Simulation summary

formula & system & method & remark & ETS − E(separated reactants) [eV] \\
\hline
bare W(110) & reaction MoO2Cl2 → MoO2Cl* + Cl* at a full inhibitor layer of aniline (bound by aniline → C6H6N* + ½ H2; 2.0 per nm²), less one molecule per cell,, 1.48 nm² cell & rev-vdW-DF2//r2SCAN+rVV10 & not checked against measurements; an unconfirmed saddle & -4.84 \\